BeLiH3 (C2/c) by DD-RSH-CAM → theoretical band gap 7.07 eV
GaLi2BSe4 (I-4) by HSE06 hybrid DFT → theoretical band gap 3.47 eV
HfSr2O4 (P2_1/c) by DD-RSH-CAM with spin-orbit coupling → theoretical band gap 7.09 eV
Cs2KGaP2 (Ibam) by HSE06 hybrid DFT → theoretical band gap 1.63 eV
NaCs2As7 (P2_1) by HSE06 hybrid DFT → theoretical band gap 2.15 eV
G-phase Al16Ni7Zr6 by r2SCAN meta-GGA → theoretical band gap 0.00 eV
Na2CdO2 (Pna21) by an optimally tuned hybrid with spin-orbit coupling → theoretical band gap 2.54 eV
TlBiTe2 (R-3m) by HSEsol → theoretical band gap 0.57 eV